{"compound": "Cu5Au4Al", "space_group": "P-1", "method": "r2SCAN+rVV10", "modulus of elasticity in shear [GPa]": 38, "tensile modulus [GPa]": 105}
{"compound": "strontium gallium tantalate (Sr₂GaTaO₆)", "space_group": "I4/m", "method": "a search for surface states (r2SCAN)", "remark": "may differ on a face or cut of like energy", "calculated energy by which filled surface states extend into the bandgap [eV]": 0.86}
{"compound": "Co3SnB", "space_group": "Pm-3m", "method": "r2SCAN", "ΔEf [eV/atom]": 0.02}
{"compound": "GdCuSi₂", "space_group": "Cmcm", "method": "r2SCAN", "largest local moment [μ_B]": 7.08, "saturation magnetization [T]": 0.00, "absolute DOS spin polarization at EF [%]": 0.00, "energy of the lowest non-ferromagnetic order relative to the ferromagnetic state [meV per magnetic atom]": -20}
{"compound": "MnCd₈Ge₇P₁₆", "space_group": "I4̄", "method": "r2SCANh", "largest local moment [μ_B]": 3.67, "saturation magnetization [T]": 0.05}
{"compound": "TiTa₂Fe₈Al", "space_group": "R3m", "method": "r2SCAN", "net spin moment [Bohr magnetons per atom]": 1.25}
{"compound": "TiCdAl₂", "space_group": "P4/mmm", "method": "r2SCAN", "ΔEf [eV/atom]": -0.25}
{"compound": "TiGeSi", "space_group": "Cmcm", "system": "(010) face", "method": "RPBE", "RPBE ΔE_ads(*O) [eV]": -0.03}
{"compound": "SrSCl", "space_group": "Cmce", "method": "r2SCAN+U, at the ground state's structure", "Ce(III) 5d level depth below EC (est.) [eV]": 0.45}
{"compound": "Li2CaGeO4", "space_group": "I-42m", "method": "HSE06+D3", "net spin moment [Bohr magnetons per atom]": 0.00}
{"compound": "Zr₃RuO", "space_group": "Cmcm", "method": "r2SCAN", "elongation ratio of the Wulff shape": 1.02, "Wulff shape flatness": 1.2, "Wulff area fraction of the main facet family [%]": 24, "average surface energy γ_avg of the Wulff particle [J m-2]": 1.75, "energy of formation for a particle 5 nanometres in size [eV/atom]": -1.195, "Wulff shape sphericity Ψ": 0.94}
{"compound": "manganese disilicide (MnSi₂)", "space_group": "I4/mmm", "method": "r2SCAN", "average formation energy E_f for a vacancy set [eV]": 1.25}
{"compound": "Mg2MnF6", "space_group": "P-31m", "system": "(10-11) surface", "method": "r2SCAN+U", "surface formation energy [J m-2]": 0.65}
{"compound": "Ti₃AlC₄", "space_group": "Pm3̄m", "system": "interstitial manganese", "method": "r2SCAN", "volume change on inserting one Mn atom [Å3]": 19.4, "change in total cell magnetisation on addition of one manganese atom [μ_B]": 0.00}
{"compound": "La₃₂N₃₁S", "space_group": "Pm3̄m", "method": "r2SCAN", "volume [Å^3/atom]": 18.9}
{"compound": "Hf₂AuSb₃", "space_group": "P4̄m2", "method": "r2SCAN", "modulus of elasticity in shear [GPa]": 44, "tensile modulus [GPa]": 117}